Al11S16 in P-4m2, No. 115 by DFT-r2SCAN → Re(ε) at 633 nm 4.7, imaginary part of the dielectric function at 633 nm 0.16
Ni7LuO12 in Im-3, No. 204 by r2SCAN+U → Re(ε) at 633 nm 1.5, imaginary part of the dielectric function at 633 nm 6.2